Calculated properties

Formula & Space group & Functional & Remark & Mixing energy relative to BaTe and MgTe in the Fm$\bar{3}$m structure [meV per atom] \\
\hline
barium magnesium telluride BaMgTe$_2$ & P4/mmm & WC & doubtful: it includes the strain energy of another functional's geometry & 230.2 \\
barium magnesium telluride Ba$_3$MgTe$_4$ & Pm$\bar{3}$m & SCAN+rVV10 & doubtful: the cell and its end members may not have kept one structure & 164.4 \\